First-principles data

Calculations on the sodium cesium niobium oxide Na2CsNbO4 (I-42m) (under biaxial strain of -3% in the (001) plane) with r2SCAN yield an elastic strain energy of 9.617 meV per atom and a ⟨σ_∥⟩ (tension positive) of -2.867 GPa.
Calculations on KICl2 (P63/mmc) with r2SCAN yield an average electron effective mass of 0.90 m₀.
Calculations on intermetallic AgCu (P4/mmm) with AM05 (remark: without LO-TO splitting) yield a highest Γ-point phonon frequency of 210 1/cm.
With r2SCAN, we obtain for intermetallic Ca3Mg3La4 (P2/m) (remark: doubtful: the cells may differ in a second way, such as a distortion that only some of them made, so their differences needn't come from the stated change) a mean density of states in a window of roughly ±0.4 eV centred on E_F of 1.120 states/eV per atom and a max. Γ phonon freq. (computed cell) of 204.7 1/cm.